{"compound": "cubic SrWO3", "method": "DFT-HSE06", "near-Fermi-level density of states (DOS, window half-width ≈ 0.4 eV) [states/eV per atom]": 0.273, "largest normal-mode wavenumber at the simulation cell's Brillouin-zone center [cm-1]": 690.9}
{"compound": "Hf2Ta3MoC6", "space_group": "P-3m1", "method": "SevenNet-l3i5 (machine-learned potential)", "formation energy [eV per atom]": -0.67}